Crystal & Space group & Case & Functional & Result \\
\hline
Zn$_6$SSe$_4$Te & P3m1 & - & MACE-MPA-0 (machine-learned potential) & G$_{Hill}$ 24.02 GPa; E$_{Hill}$ 62.96 GPa; C$_{11}$ 88.07 GPa; C$_{12}$ 42.29 GPa; C$_{13}$ 32.37 GPa; C$_{33}$ 108.9 GPa \\
Ta$_3$Mo$_5$ & Imm2 & - & PET-OMAD-S (machine-learned potential) & G$_{Hill}$ 78.47 GPa; E$_{Hill}$ 211.3 GPa; ν$_H$ 0.347; longitudinal wave velocity of the polycrystalline aggregate 5.035 km/s; transverse sound velocity v$_t$ of the polycrystalline aggregate 2.439 km/s; θ$_D$ from elastic constants 323.2 K \\
In$_4$NP$_3$ & P3m1 & - & DFT-r2SCAN & G$_{Hill}$ 33.29 GPa; E$_{Hill}$ 87.10 GPa; C$_{11}$ 119.2 GPa; C$_{12}$ 55.46 GPa; C$_{13}$ 45.85 GPa; C$_{33}$ 150.4 GPa \\
LaLuBi$_2$ & P4/mmm & - & PET-OMat-S (machine-learned potential) & G$_{Hill}$ 23.79 GPa; E$_{Hill}$ 61.29 GPa; C$_{11}$ 80.35 GPa; C$_{12}$ 50.16 GPa; C$_{13}$ 14.09 GPa; C$_{33}$ 116.2 GPa \\
Al$_2$Te$_3$ (aluminum telluride) & Imm2 & keeping the Ga$_2$Te$_3$ lattice & DFT-PBEsol & G$_{Hill}$ 18.30 GPa; E$_{Hill}$ 45.83 GPa; ν$_H$ 0.252; longitudinal wave velocity of the polycrystalline aggregate 3.414 km/s; transverse sound velocity v$_t$ of the polycrystalline aggregate 1.965 km/s \\
CoAg$_3$Al$_3$ & R3m & - & EAM (force field) & G$_{Hill}$ 36.59 GPa; E$_{Hill}$ 98.84 GPa; C$_{11}$ 179.7 GPa; C$_{12}$ 92.07 GPa; C$_{13}$ 76.92 GPa; C$_{33}$ 150.2 GPa \\
HgCd$_2$Te$_3$ & Imm2 & - & Stillinger-Weber (force field) & G$_{Hill}$ 17.96 GPa; E$_{Hill}$ 47.23 GPa; ν$_H$ 0.315; longitudinal wave velocity of the polycrystalline aggregate 3.173 km/s; transverse sound velocity v$_t$ of the polycrystalline aggregate 1.650 km/s; θ$_D$ from elastic constants 169.8 K \\
CdIn$_2$SnAs$_3$P & P1 & - & PET-OMAD-S (machine-learned potential) & G$_{Hill}$ 25.81 GPa; E$_{Hill}$ 66.86 GPa; maximum zone-centre phonon frequency ω$_{max}$ of the modelled cell 318.3 1/cm; configurational energy relative to the ordered Cm structure containing 67% unlike pairs 6.979 meV per atom; ν$_H$ 0.295; longitudinal wave velocity of the polycrystalline aggregate 4.046 km/s \\